Simulation summary

Task: estimate the HSE result for a Sr_Hf center in HfZrO4 (P21, monoclinic) (an ordered alloy, with the pure elements as reservoirs) (remark: a hybrid suits this metal reservoir poorly; not checked against measurements).
Answer: formation energy with Fermi level in mid gap 4.29 eV, most stable charge with Fermi level in mid gap -2 e, formation energy with Fermi level at valence band top (charge 0) 7.58 eV and formation energy with Fermi level at valence band top (charge -2) 10.03 eV

Q: What does spin-polarized r2SCAN+rVV10 on geometries relaxed without spin give for a shorted capacitor of polar (Pca21) ZrO2 (001) between NiO2-ended LaNiO3(001) electrodes (8 cation planes thick, cubic perovskite LaNiO3 strained to fit the film, abrupt single-domain model, polarization counted from cubic fluorite) (remark: the same calculation in r2SCAN+rVV10 missed its lab check; the electrode is strained by up to 5.7%; an electrode reconstructed; sensitive to spin; carriers spilled into the film in r2SCAN+rVV10, so barriers and fields reflect a pinned band edge, not the interface; includes any change in the interface's bonding)?
A: The change in the electron barrier on polarization switching (pointing away from the electrode minus toward it) is 0.07 eV.

Task: estimate the HSE result for Al on Si's site next to Y on Zr's site in ZrSiO4 (I41/amd) (charge -1, spin 1/2, about Cs symmetry, nucleus: Al with 4 O at 1.70 to 1.80 Å, part of the defect, 1.8 Å from the atom with the most spin) (remark: the sign means little, as η is near 1).
Answer: quadrupole coupling eQVzz/h of ²⁷Al -13.3 MHz and field-gradient asymmetry η 0.91

Q: What does a mean-field microkinetic model on r2SCAN+rVV10//rev-vdW-DF2 (worse than guessing on published processes) give for the thermal ALD cycle WOCl4 / purge / HCHO / purge for W on W(110) (doses: 10 Pa for 2 s then 100 Pa for 10 s, with 5 s purges) (remark: this model missed its lab check; saturation is unsure, as dense layers rebuild the surface; no growth of W, with solid C favoured; that may be false, as this functional puts deposition too far uphill)?
A: The net W growth per cycle (100 °C) is 0.00 atoms/nm², the net W growth per cycle (200 °C) is 0.00 atoms/nm² and the net W growth per cycle (300 °C) is 0.00 atoms/nm².

Task: estimate the r²SCAN result for a Zn atom (bonded to 4 O; 2.80 Å from the defect) at interstitial H (charge +1; as a hydroxyl; nearest metals Zn at 2.5 Å, Zn at 2.5 Å, Zn at 2.5 Å, Zn at 2.6 Å and Zn at 2.8 Å) in amorphous In-Ga-Zn oxide (In:Ga:Zn = 5:1:6) (remark: such values missed their lab check; a learned potential made the glass; includes a lasting rearrangement of the glass).
Answer: quadrupole coupling C_Q of ⁶⁷Zn 24.5 MHz and field-gradient asymmetry η 0.13

Q: What does DD-PBE0 on HSE06 geometries give for Ga on Al's site next to Hf on Al's site in wurtzite AlN (P63mc) (charge 0, spin 1/2, about C1 symmetry)?
A: The net spin on all the Al atoms is 0.34 electrons, the net spin on all the Ga atoms is 0.01 electrons, the net spin on all the Hf atoms is 0.32 electrons and the net spin on all the N atoms is 0.32 electrons.

Q: What does r2SCAN+rVV10 give for N2 adsorbed on hydroxylated β-Ga2O3(010) with 5.8 terminal OH and 5.8 bridging OH per nm² (coverage 0.73 per nm², intact)?
A: The shortest nonbonded distance from adsorbate N to surface Ga is 3.07 Å and the largest change in N-N bond length on adsorption is 0.001 Å.

Task: estimate the HSE06 on r2SCAN geometries result for a Zn atom (bonded to 4 O at 1.94 to 2.10 Å) in amorphous In-Ga-Zn oxide (In:Ga:Zn = 1:1:4) (defect-free, quenched sample 5) (remark: such values missed their lab check; a learned potential made the glass).
Answer: quadrupole coupling C_Q of ⁶⁷Zn 29.9 MHz

Q: What does RPBE on rescaled r2SCAN geometries give for a free-standing 0.77 nm diameter [111] nanowire of ScAl (Pm-3m) (14 atoms per repeat, as Al7Sc7, 300 K, current along the wire) (remark: not checked against measurements; partly reconstructed from the ideal cut; very sensitive to the Fermi level)?
A: The ballistic conductance is 1.83 G₀, the ballistic conductance per cross-sectional area is 0.302 ×10¹⁵ S/m², the ratio to the bulk's ballistic conductance per area is 0.790, the ratio to the bulk's conductivity (at the same constant relaxation time) is 0.473 and the share of the ballistic conductance in the majority spin channel is 48 %.

Task: estimate the r2SCAN+rVV10 result for strontium-doped Hf0.5Zr0.5O2 in the polar Pca2_1 phase, Sr on 3.12% of cation sites with compensating V_O on 1.56% of O sites ((001) film at -2% biaxial strain, one quasi-random Zr16Hf15SrO63 cell, uniform polarization reversal with oxygen crossing the cation planes, through Pbcm) (remark: this method missed its lab check; real films switch at far lower fields).
Answer: intrinsic coercive field from the path's steepest slope (forward) 18.2 MV/cm and intrinsic coercive field from the path's steepest slope (backward) 19.7 MV/cm

Task: estimate the r²SCAN result for cubic BP (110) (F-43m, cubic) (19.2 Å slab, relaxed in the 1×1 cell, cut between atomic planes 1.60 Å apart, with B and P outermost on both sides) (remark: may be a surface state).
Answer: depth of the highest filled level below the vacuum level 5.66 eV

Task: estimate the DD-r2SCAN result for Cu on Zn's site in zinc-blende ZnS (F-43m) (net spin 1 μB at charge 0 and 0 μB at charge -1) (remark: such values missed their lab check).
Answer: relaxation energy (charge 0, from the geometry of charge -1) 0.26 eV, Huang Rhys factor (charge 0, from the geometry of charge -1) 11, effective phonon energy (charge 0, along the 0/-1 configuration coordinate) 18 meV, relaxation energy (charge -1, from the geometry of charge 0) 0.27 eV, Huang Rhys factor (charge -1, from the geometry of charge 0) 12 and effective phonon energy (charge -1, along the 0/-1 configuration coordinate) 19 meV

Task: estimate the DD-PBE0 on HSE06 geometries result for the (C_O + Ti_Zr) complex in monoclinic ZrO2 (charge +1, spin 1/2, on the O site with 3 Zr at a mean 2.09 Å, about C1 symmetry, nucleus: Zr with 7 O at 2.03 to 2.38 Å, 3.16 Å from the atom with the most spin) (remark: hardly checked against measurements for such a metal; this charge is never the stable one; the isotropic part lacks core polarization).
Answer: axial ⁹¹Zr hyperfine coupling b (A∥ = a + 2b) -2.49 MHz

Task: estimate the ωB97M-V/SMD//B3LYP-D4 with no outer waters and a literature proton hydration energy result for the aqueous-phase deprotonation reaction [La(NO3)(H2O)7]²⁺ → [La(NO3)(OH)(H2O)6]⁺ + H⁺ (ligand, in any protonation state: nitrate) (remark: this method missed its lab check; the method's mean absolute error on like measurements is 4.1 log units).
Answer: pKa at 25 °C 11.0 and standard Gibbs energy of reaction at 25 °C 62.6 kJ/mol

Task: estimate the r2SCAN+rVV10//rev-vdW-DF2 result for CH3OH* → CH3O* + H* on Cp-precovered Rh(211) (1.7 Cp/nm²) (1.78 nm² cell) (remark: the same calculation in rev-vdW-DF2 missed its lab check on clean surfaces' barriers; the search may have missed a lower arrangement of the layer; any barrier to entering the layer is left out; the slab's lower magnetic state isn't used).
Answer: energy of the transition state relative to the gas-phase reactant -0.29 eV

Task: estimate the r²SCAN result for layered hexagonal (held flat) Zn0.67Mg0.33O with Se on 4.17% of the anion sites (stress-free, one quasi-random Zn32Mg16O46Se2 cell) (remark: the same calculation in HSE06 missed its lab check).
Answer: computed band gap (counting any defect levels) 1.64 eV

Q: What does rev-vdW-DF2 give for the band of the symmetric W-C stretch of C bonded to O and W (one mode per cell) at the reacting site before the step W(CO)5* → W(CO)4* + CO* (earlier: W(CO)6 dissociates at its bond to CO) on pristine Ru(0001) (1.0 nm² cell) (remark: not checked against measurements)?
A: The infrared intensity (per cell, field normal to the surface) is 2.7 km/mol.

Task: estimate the HSE06 on r2SCAN geometries result for sodium interstitial at the 30° Shockley partial in cubic C (Fd-3m, cubic) (Burgers vector 1/6⟨112⟩, line along ⟨110⟩, glide plane (111), core structure: glide set, with its core atoms paired along the line, one defect per 10.1 Å of line) (remark: the same calculation in r2SCAN missed its lab check in Si).
Answer: binding energy to the dislocation (positive if they attract, charge +1) 9.17 eV, binding energy to the dislocation (positive if they attract, charge 0) 9.55 eV and binding energy to the dislocation (positive if they attract, charge -1) 9.82 eV

Q: What does r2SCAN ΔSCF on r2SCAN+rVV10 geometries give for an N atom (bonded to 2 C, and to Ga of the surface) of intact adsorbed pyridine on clean (10-10) surface of GaN (coverage 1.01 per nm²) (remark: not checked against measurements)?
A: The initial-state part of the N 1s shift (relative to N bonded to 2 C in gaseous pyridine) is 2.72 eV.

Q: What does HSE06 on r2SCAN geometries give for an O atom (bonded to 2 Ga and 2 Zn; 2.51 Å from the defect) at an O vacancy holding two H (charge 0; as two H on metals; the missing O was bonded to 2 Ga and 2 Zn; nearest metals Ga at 2.2 Å, Ga at 2.4 Å, Zn at 2.5 Å, Zn at 2.6 Å and Ga at 3.6 Å) in a-Ga-Zn-O (cation ratio Ga:Zn = 2:1) (remark: such values missed their lab check; a learned potential made the glass)?
A: The quadrupole coupling C_Q of ¹⁷O is -3.39 MHz.

Task: estimate the r²SCAN result for a Ga atom (bonded to 5 O; 2.89 Å from the defect) at an O vacancy holding one H (charge -1; as H on metal; the missing O was bonded to 2 Ga; nearest metals Ga at 1.9 Å, Ga at 2.3 Å, Zn at 2.6 Å, Ga at 2.9 Å and Zn at 3.0 Å) in amorphous mixed oxide of indium, gallium and zinc in the atomic proportions 1:4:1 (remark: not checked against measurements; a learned potential made the glass; metals trap two of the electrons, and in HSE06 such forms are almost never as stable as charge +1; without the cell's charged background, about 0.2 eV higher per unit of positive charge; with the core hole its sign may differ).
Answer: initial-state Ga 1s binding-energy shift (relative to its element's mean in the defect-free film) -0.25 eV and initial-state Ga 1s binding-energy shift (relative to the same atom without the defect) -0.28 eV

Task: estimate the rev-vdW-DF2 result for the band of the wag of OH2 bonded to La (mixed with the rock of OH2 bonded to La; one mode per cell) at the reacting site before the step La-O-H* + HfCl4 → La-O-HfCl3* + HCl (earlier: LaCp3 binds at O-H and loses Cp as CpH, then H2O replaces the grafted group's Cp with OH, releasing CpH (twice)) on α-cristobalite SiO2(101) surface with 4.9 single silanol groups per nm² (1.6 nm² cell) (remark: not checked against measurements; other bonds also changed, which the equation doesn't show; less sure, as it couples to atoms that were held).
Answer: infrared intensity (per cell, field normal to the surface) 8.8 km/mol

Task: estimate the BEEF-vdW on rescaled rev-vdW-DF2 geometries result for palladium replacing one silicon atom 4.6 Å beneath the C54-phase TiSi2(131) surface terminated by silicon and titanium (axes a < b < c) (remark: the same calculation in rev-vdW-DF2 missed its lab check on pure metals).
Answer: substitution energy (Pd taken from solid Pd, Si returned to solid Si) 1.28 eV

Q: What does HSE give for a Si atom (bonded to 2 Si at 2.37 to 2.48 Å and 1 Ge at 2.40 Å; 2.0 Å from the defect's centre; 6.3 Å into the Si0.5Ge0.5 from the interface) at a Si vacancy (charge -1; spin moment 1 μB; 7.7 Å into the Si0.5Ge0.5 from the interface) in a stack of pseudomorphic Si0.5Ge0.5 on Si(001) (remark: one small model of the interface)?
A: The intrinsic-atomic-orbital (IAO) charge of Si (ground state) is 0.05 e.

Task: estimate the PBEsol on HSE06 geometries result for S on O's site next to interstitial Cu in monoclinic HfO2 (P21/c) (charge 0, spin 1/2, on the O site with 3 Hf at a mean 2.08 Å, about C1 symmetry, nucleus: S with 1 Cu at 2.20 Å and 3 Hf at 2.42 to 2.54 Å, part of the defect, 2.2 Å from the atom with the most spin) (remark: this charge is never the stable one).
Answer: quadrupole coupling eQVzz/h of ³³S -12.3 MHz and net spin on the atom (in its Voronoi cell) 0.010 electrons

Task: estimate the r2SCAN on r2SCAN+rVV10 geometries result for a surface Si atom (bonded to 3 Co and 3 Si, and to Cl of the adsorbate; level with the adsorbate-free surface's top heavy atom; one of 3 alike) beside reacted WCl6 (split into Cl5W (on Co and Si) and Cl (on Si)) on bare CoSi2(111), ending in a Si-Co-Si trilayer (coverage 0.91 per nm²) (remark: other products may be lower).
Answer: Bader charge of Si (ground state) 0.97 e, Bader charge of Si (with the core hole, counting its charge) 0.01 e and range of the initial-state Si 2p3/2 shifts over the like atoms (highest less lowest) 0.09 eV

Task: estimate the TASK result for an N vacancy with added H near the interface of SiO2 on the polar faces of GaN (3.9 Å into the GaN from interface 1, the Ga face, (0001), of GaN against SiO2) (remark: one site in one model; a metastable level in HSE06; the passivant doesn't stay bonded at the defect; the same calculation in HSE06 missed its lab check).
Answer: transition level above valence band of GaN (+2/+1) 1.94 eV

Task: estimate the B3LYP-D4/C-PCM with no outer waters result for aqueous [Mg(C6H5O2)(H2O)4]⁺ (octahedral, singlet, ligand bound by 1 phenolic O and 1 phenolic OH, protonated at coordinated phenolic O; ligand, in any protonation state: catecholate).
Answer: O-H bond length of the most positive H 0.970 Å, zero-point energy 511.9 kJ/mol and coordination number of Mg 6

Q: What does PBEsol (partly with r2SCAN force constants) + T-matrix and Boltzmann transport give for H on N's site in β-Si3N4 (P63/m) (2c (on the threefold axis) N site, charge -2, H relaxed off the site, like an interstitial beside a vacancy, no free-carrier scattering, 1e20 defects/cm³, averaged over directions) (remark: the same calculation in r2SCAN missed its lab check on dopants that give free carriers; the defect's scattering is probably a little low; this method makes the pure crystal's conductivity far too high; rough, as an atom is too loosely held to be harmonic)?
A: The lattice thermal conductivity at 300 K (with only the defect's force-constant change) is 68.7 W/(m K).

Task: estimate the HISS result for Sc on Y's site in cubic Y2O3 (Ia-3) (on the Y site with 6 O neighbours at a mean 2.28 Å, net spin 1 μB at charge +1 and 0 μB at charge 0) (remark: the host also self-traps holes; from an extrapolated curve; such barriers missed their lab check, and real ones can be far lower).
Answer: classical capture barrier from the configuration-coordinate curves (hole capture at charge 0) 0.07 eV and Marcus capture barrier (hole capture at charge 0) 0.08 eV

Q: What does r2SCAN+rVV10 give for a shorted capacitor of polar (Pca21) Hf0.5Zr0.5O2 (111) between Ir(111) electrodes (6 cation planes thick, ordered alloy, fcc Ir strained to fit the film, abrupt single-domain model, polarization counted from cubic fluorite, polarized from bottom to top, with one O vacancy just above cation plane 4 from the bottom (by its place in the cubic fluorite), on a site that is threefold in the bulk, one per 45 Å², neutral cell) (remark: not checked against measurements; the defect may be spread over several sites)?
A: The distance from the emptied site to the nearest Zr (after relaxation) is 2.11 Å, the distance from the emptied site to the nearest O (after relaxation) is 1.65 Å and the distance from the emptied site to the nearest Hf (after relaxation) is 2.30 Å.

Task: estimate the HSE result for an As_i center in cubic Mg3CdTe4 (P-43m, cubic) (an ordered alloy, with the pure elements as reservoirs) (remark: a lower state may be missing; not checked against measurements).
Answer: formation energy with Fermi level in mid gap 2.56 eV, most stable charge with Fermi level in mid gap 1 e, formation energy with Fermi level at valence band top (charge +1) 1.18 eV and formation energy with Fermi level at valence band top (charge -1) 4.03 eV